Simulation summary

## CsRbOsO4 in I-4
hybrid DFT (HSE06) results
bulk modulus: 14 GPa

## Fe₇Co in Fm3̄m, no. 225
MEAM (force field) results
bulk modulus: 187 GPa

## Cs3IrH6 in Fm-3m
SevenNet-l3i5+D3(BJ) (machine-learned potential) results
bulk modulus: 31 GPa

## Nb4SnSe8 in F-43m
PET-OMAD-S (machine-learned potential) results
bulk modulus: 63 GPa

## Ni2AuZn in Pmmn
DFT-PBEsol results
bulk modulus: 184 GPa

## RbSrSb in P4/nmm, no. 129
optB88-vdW results
bulk modulus: 17 GPa

## KHI₂ in I4/mcm, no. 140
DFT-PBEsol results
bulk modulus: 11 GPa

## Co₄Pt₄Ni in I4/mmm, no. 139
PET-OMat-S (machine-learned potential) results
bulk modulus: 177 GPa